Simulation summary

[LAK] HfPtS₃Te in P3m1, #156: calculated lowest direct bandgap = 1.193 eV
[HSE06 hybrid DFT] Nb₃O₁₀V in P1, #1, -1.6% biaxial strain in the (001) plane: calculated lowest direct bandgap = 3.569 eV
[r2SCAN+D3(BJ)] S₅Se₃Sn₂Ti₂ in P3m1, #156, at 2 GPa: calculated lowest direct bandgap = 0.445 eV
[DSH] BrHSTi in R3m, #160: calculated lowest direct bandgap = 2.503 eV, median ħω of optical transitions = 5.424 eV
[r2SCAN meta-GGA] Ge4Sn2STe5 in P3m1: calculated lowest direct bandgap = 0.687 eV
[r2SCAN+D3(BJ)] C₁₀H₅ClO₃ in P1̄, #2, at 6 GPa: calculated lowest direct bandgap = 2.534 eV
[PBE0] CsCuF₆Ge in P312, #149: calculated lowest direct bandgap = 3.917 eV
[evGW0@PBEsol] Ag2CdSiSe4 in Pmn21: calculated lowest direct bandgap = 1.236 eV, median ħω of optical transitions = 5.605 eV